Task: estimate the LAK on r2SCAN geometries result for an O atom (bonded to 1 In, 1 Ga and 2 Zn; 2.71 Å from the defect) at interstitial H (charge -1; as H on metal; nearest metals Zn at 1.7 Å, In at 1.9 Å, Zn at 2.7 Å, In at 2.9 Å and Ga at 3.3 Å) in amorphous InGaZnO$_{4}$ (remark: such values missed their lab check; a learned potential made the glass; usually not the lowest form at this charge; includes a lasting rearrangement of the glass).
Answer: ¹⁷O quadrupolar coupling constant C_Q 2.07 MHz